Simulation summary

[HSE06] ordered Ba0.5Sr0.25Ca0.25S [P2/m, #10]: avg. distance from S to its 6 NNs = 3.074 Å
[PBEsol] Ti6CO2 (001) [Pnnm, #58], 13.3 Å thick layer: work function = 3.19 eV
[HSE06] CuHgF5 [P-1, #2] (remark: doubtful): calculated largest gap near EF = 2.195 eV
[PBEsol] NiAu4Cu5 [P4/mmm, #123]: lowest optical-branch frequency at the BZ center (negative for an imaginary mode) = 42.51 1/cm
[HSE06] GaAl2P3 [C2221], (110) surface, 5.2 Å film: surface energy σ = 1.09 J m⁻²
[r2SCAN] Nb2VCr21 [C2/m, #12]: avg. distance from V to its 8 NNs = 2.488 Å, avg. distance from Nb to its 8 NNs = 2.536 Å
[HSE06] Lu2Sc2CS3 [Cmmm, #65] (remark: doubtful: it includes the strain energy of another functional's geometry): E_f = -1.75 eV atom⁻¹
[r2SCAN] Hf3Fe2In3 [P31m, #157]: lattice parameter along the a axis = 7.252 Å, c = 3.232 Å
[HSE06] C15 TiCr2, Na dopant on a Ti site (Na(Ti)), site fraction 1/8: near-Fermi-level density of states (DOS, window half-width ≈ 0.4 eV) = 0.643 states/eV per atom
[r2SCAN] HfMoGe (001) [Pnma, #62], 12.4 Å thick layer: surface energy σ = 2.29 J m⁻²
[r2SCAN] La2OSe2 (100) [Cmc21, #36], 6.2 Å thick layer: surface energy σ = 0.87 J m⁻²
[SevenNet-l3i5 (machine-learned potential)] Ir7NiSn3Ge [Cm]: polycrystalline shear modulus in the Voigt-Reuss-Hill approximation = 44.84 GPa, Young's modulus E in the Hill approximation = 125.3 GPa, highest zone-center phonon frequency of the computed cell = 232.4 1/cm, mixing energy relative to Ir7NiGe4 and Ir7NiSn4 in the C2/m structure = 11.88 meV per atom, Hill-averaged Poisson ratio = 0.398, isotropic aggregate VP = 4.065 km/s
[PET-OMAD-S (machine-learned potential)] Zr2Rh2Au [P4/mbm, #127]: volume per atom = 17.5 A^3/atom
[r2SCAN] MgIn3Sn2, slab cut parallel to the (010) plane, ca. 14 Å thick, in the ordered crystal's own setting, outermost Sn sites occupied by Ge: work function = 4.10 eV
[AM05] ZrWCoSi2 [I-4m2, #119], neutral Si monovacancy (V(Si)), 25-atom simulation cell: near-Fermi-level density of states (DOS, window half-width ≈ 0.4 eV) = 0.893 states/eV per atom, net magnetic moment of the simulation cell (spin only) = 0.002 Bohr magnetons, maximum site-projected spin moment = 0.000 Bohr magnetons
[PBEsol] CaB4 (calcium tetraboride) [Pnma, #62]: near-Fermi-level density of states (DOS, window half-width ≈ 0.4 eV) = 0.038 states/eV per atom
[r²SCAN+SOC] ordered In0.75Ga0.25P [P-4m2, #115], Ge dopant on a Ga site (Ge(Ga)), site fraction 1/4 (remark: doubtful): substitution energy = 1.54 eV
[WC] ScHfAu4, slab cut parallel to the (010) plane, ~9 Å slab cut parallel to {100} of the tetragonal parent structure, with Pt occupying the outermost Au sites: near-Fermi-level density of states (DOS, window half-width ≈ 0.2 eV) = 0.640 states/eV per atom
[PBEsol] Cs3As2Cl9 [P-3m1], Ba substituting for Cs (site 2 of 2), 1 in 6: net magnetic moment of the simulation cell (spin only) = 1 Bohr magnetons, maximum site-projected spin moment = 0.364 Bohr magnetons
[HSE06] ordered Mg0.5Cd0.5Zn2P2 [C2/m, #12]: calculated bandgap = 0.60 eV
[r2SCAN] Sc3Ru2PdIn3 [P-62m]: volume per atom = 18.9 A^3/atom
[r²SCAN+SOC] Sn2Si9C [P3m1, #156], neutral Si monovacancy (V(Si)) (site 1 of 9), 36-atom simulation cell, with respect to the elemental phases (remark: doubtful: a label or description may not fit the structure that was computed): E_form = 1.13 eV
[LDA] TiO2-II, potassium dopant on a titanium site, substituted fraction x = 1/8 (remark: doubtful: it includes the strain energy of another functional's geometry): substitution energy = 12.19 eV
[WC] BaRhGe3 [I4mm], (100) surface, 11.3 Å film: near-Fermi-level density of states (DOS, window half-width ≈ 0.2 eV) = 0.491 states/eV per atom
[AM05] La2SiO5 (lanthanum oxyorthosilicate) [P21/c, #14], B dopant on a Si site (B(Si)), site fraction 1/4: net magnetic moment of the simulation cell (spin only) = 0.999 Bohr magnetons, maximum site-projected spin moment = 0.505 Bohr magnetons
[PBEsol] Sc3BiTe2 [I4/mmm, #139]: near-Fermi-level density of states (DOS, window half-width ≈ 0.2 eV) = 0.612 states/eV per atom, polycrystalline shear modulus in the Voigt-Reuss-Hill approximation = 34.05 GPa, Young's modulus E in the Hill approximation = 87.59 GPa, elastic stiffness coefficient c11 = 110.4 GPa, elastic stiffness coefficient c12 = 73.53 GPa, elastic stiffness coefficient c13 = 20.05 GPa
[BEEF-vdW] CaAlSi [I41md], (100) surface, 8.4 Å film: near-Fermi-level density of states (DOS, window half-width ≈ 0.2 eV) = 0.510 states/eV per atom
[r²SCAN+rVV10] CoPS (cobalt phosphosulfide) [Pmn21, #31], (110) surface, 13.3 Å thick layer: surface energy σ = 1.35 J m⁻²
[r²SCAN+rVV10] TiMo3Se3Te5 [P1, #1], neutral Te monovacancy (V(Te)) (site 1 of 5), 24-atom simulation cell, with respect to the elemental phases: E_form = 3.03 eV
[HSE06] Cs2Li2ThSe4 [C2/m], neutral Cs vacancy, 27-atom cell: calculated largest gap near EF = 2.848 eV, calculated E_gap (HOMO-LUMO) = 0.000 eV
[HSE06] TaMo2C, slab cut parallel to the (11-20) plane, ca. 8 Å thick, in the ordered crystal's own setting, outermost Mo sites occupied by Cr: total magnetic moment per atom = 0.58 μB per atom
[HSE06] AgTlGeF6 [F-43m, #216]: calculated largest gap near EF = 5.046 eV, calculated E_gap (HOMO-LUMO) = 5.046 eV